Relaxed structures from a DFT study of these cases:
- interstitial S in MoSi2 (I4/mmm)
- a neutral Mo vacancy in MoSi2 (I4/mmm)
- S trapped at a vacancy of Mo in MoSi2 (I4/mmm)
- a neutral Si vacancy in MoSi2 (I4/mmm)
- S trapped at a vacancy of Si in MoSi2 (I4/mmm)
- S migration by the interstitial mechanism in MoSi2 (I4/mmm)

They can include metastable forms, forms that only their symmetry keeps from distorting, and reference structures, such as a clean host or a free molecule. Many lattices were held, and may come from another functional. Learned potentials proposed many of the starting structures, and made any amorphous part.

A supercell (64 Mo, 1 S and 127 Si atoms), relaxed in r2SCAN:
192
Lattice="12.8122 0 -7.8202 0 -12.8122 -7.8202 -12.8122 0 -7.8202" pbc="T T T"
Si -0.002 -9.608 -20.838
Mo -1.604 -11.211 -19.551
Mo 1.601 -11.211 -19.555
Si -3.202 -9.607 -18.262
Si -0.001 -9.609 -18.263
Si 3.202 -9.61 -18.263
Si -0.002 -6.408 -18.262
Si -7.96 -11.162 -16.903
Si -4.799 -11.207 -16.926
Si -1.602 -11.21 -16.928
Si 1.6 -11.21 -16.933
Si 4.805 -11.21 -16.933
Si 8.007 -11.21 -16.928
Si -4.804 -8.006 -16.927
Si -1.602 -8.007 -16.928
Si 1.6 -8.008 -16.928
Si 4.804 -8.008 -16.928
Si -1.604 -4.806 -16.927
Si 1.597 -4.811 -16.926
Mo -6.402 -9.605 -15.637
Mo -3.203 -9.609 -15.639
Mo 0.002 -9.611 -15.639
Mo 3.202 -9.61 -15.636
Mo 6.403 -9.611 -15.639
Mo 9.608 -9.609 -15.639
Mo -3.204 -6.406 -15.64
Mo -0.001 -6.407 -15.639
Mo 3.203 -6.404 -15.64
Mo 6.406 -6.407 -15.639
Mo -0.005 -3.207 -15.637
Si -11.206 -11.216 -14.351
Si -8.014 -11.216 -14.351
Si -1.603 -11.21 -14.353
Si 1.595 -11.204 -14.358
Si 4.81 -11.204 -14.358
Si 8.008 -11.21 -14.353
Si -1.603 -8.007 -14.352
Si 1.6 -8.006 -14.353
Si 4.805 -8.006 -14.353
Si 8.008 -8.007 -14.352
Si -4.804 -4.805 -14.352
Si 1.606 -1.596 -14.351
Si -4.803 -11.209 -14.349
Si 11.207 -11.209 -14.35
Si -8.006 -8.005 -14.35
Si -4.8 -8.002 -14.349
Si -1.607 -4.81 -14.35
Si 1.599 -4.807 -14.35
Si 4.806 -4.807 -14.35
Si -1.605 -1.603 -14.35
Si -9.61 -9.607 -13.018
Si -6.406 -9.608 -13.018
Si -3.205 -9.607 -13.018
Si -0.005 -9.605 -13.021
Si 3.202 -9.606 -13.017
Si 6.41 -9.605 -13.021
Si 9.61 -9.607 -13.018
Si -9.61 -6.405 -13.018
Si -6.405 -6.407 -13.018
Si -3.204 -6.406 -13.016
Si -0.002 -6.405 -13.018
Si 3.203 -6.407 -13.018
Si 6.407 -6.405 -13.018
Si 9.608 -6.406 -13.016
Si -6.402 -3.207 -13.021
Si -3.203 -3.204 -13.018
Si -0.002 -3.204 -13.018
Si 3.202 -3.205 -13.018
Si 6.407 -3.204 -13.018
Si -3.204 0 -13.018
Si -0.003 0 -13.018
Si 3.202 0 -13.032
Mo -8.008 -11.211 -11.735
Mo -4.803 -11.211 -11.73
Mo -1.594 -11.21 -11.731
Mo 1.63 -11.24 -11.707
Mo 4.775 -11.24 -11.706
Mo 7.999 -11.21 -11.731
Mo -11.211 -8.005 -11.73
Mo -8.009 -8.005 -11.73
Mo -4.805 -8.007 -11.729
Mo -1.6 -8.009 -11.73
Mo 1.6 -8.015 -11.731
Mo 4.805 -8.015 -11.731
Mo 8.005 -8.009 -11.73
Mo 11.21 -8.007 -11.729
Mo -8.007 -4.797 -11.731
Mo -4.807 -4.803 -11.73
Mo -1.603 -4.805 -11.729
Mo 1.601 -4.806 -11.73
Mo 4.804 -4.807 -11.73
Mo 8.008 -4.805 -11.729
Mo -4.813 -1.602 -11.731
Mo -1.604 -1.601 -11.73
Mo 1.601 -1.601 -11.735
Mo 4.804 -1.601 -11.735
Si 3.202 0 -10.45
Si -6.407 -9.609 -10.443
Si -3.205 -9.607 -10.441
Si -0.005 -9.604 -10.446
Si 3.203 -9.582 -10.438
Si 6.41 -9.604 -10.446
Si -9.61 -6.409 -10.442
Si -6.405 -6.408 -10.441
Si -3.204 -6.406 -10.441
Si -0.002 -6.404 -10.441
Si 3.202 -6.403 -10.442
Si 6.407 -6.404 -10.441
Si 9.609 -6.406 -10.441
Si -9.61 -3.23 -10.438
Si -6.402 -3.208 -10.446
Si -3.202 -3.205 -10.441
Si -0.001 -3.203 -10.443
Si 3.202 -3.202 -10.443
Si 6.406 -3.203 -10.443
Si 9.607 -3.205 -10.441
Si -6.379 0 -10.438
Si -3.201 0 -10.442
Si 0 0 -10.443
Si 6.405 0 -10.443
Si -1.608 -11.207 -9.106
Si 1.552 -11.162 -9.083
Si -4.805 -8.007 -9.108
Si -1.604 -8.006 -9.107
Si 1.597 -8.001 -9.106
Si 4.808 -8.001 -9.106
Si -8.005 -4.811 -9.106
Si -4.804 -4.806 -9.107
Si -1.602 -4.805 -9.108
Si 1.6 -4.804 -9.108
Si 4.804 -4.804 -9.108
Si 8.008 -4.805 -9.108
Si -11.26 -1.65 -9.083
Si -7.96 -1.65 -9.083
Si -4.799 -1.605 -9.105
Si -1.602 -1.602 -9.108
Si 1.6 -1.602 -9.113
Si 4.805 -1.602 -9.113
Si 8.007 -1.602 -9.108
Si 11.204 -1.605 -9.106
Mo -0.005 -9.605 -7.817
Mo 3.203 -9.614 -7.825
Mo -3.204 -6.406 -7.819
Mo -0.001 -6.405 -7.819
Mo 3.203 -6.408 -7.82
Mo 6.406 -6.405 -7.819
Mo -9.61 -3.198 -7.825
Mo -6.402 -3.207 -7.817
Mo -3.203 -3.203 -7.819
Mo 0.002 -3.201 -7.818
Mo 3.203 -3.202 -7.816
Mo 6.403 -3.201 -7.818
Mo 9.608 -3.203 -7.819
Mo -9.61 0 -7.848
Mo -6.412 0 -7.825
Mo -3.206 0 -7.82
Mo 0.001 0 -7.816
Mo 3.203 0 -7.836
Mo 6.404 0 -7.816
Mo 9.611 0 -7.82
Si -1.607 -8.002 -6.529
Si 1.599 -8.005 -6.529
Si -4.8 -4.81 -6.529
Si -1.603 -4.805 -6.532
Si 1.6 -4.806 -6.533
Si 4.805 -4.806 -6.533
Si -8.014 -1.596 -6.531
Si -4.803 -1.603 -6.529
Si -1.603 -1.602 -6.533
Si 1.595 -1.607 -6.538
Si 4.81 -1.608 -6.538
Si 8.008 -1.602 -6.533
Si 3.203 0 -5.296
Si -0.002 -6.407 -5.198
Si -3.205 -3.204 -5.198
Si -0.005 -3.207 -5.201
Si 3.202 -3.205 -5.197
Si -6.405 0 -5.197
Si -3.203 0 -5.197
Si -0.003 0 -5.197
Si 6.408 0 -5.197
Mo -1.6 -4.803 -3.909
Mo 1.6 -4.797 -3.91
Mo -4.803 -1.601 -3.91
Mo -1.594 -1.602 -3.91
Mo 1.63 -1.572 -3.886
Mo 4.775 -1.572 -3.886
S 3.203 0 -2.685
Si -0.006 -3.208 -2.626
Si -3.207 0 -2.622
Si -0.028 0 -2.618
Mo 0.005 0 -0.004
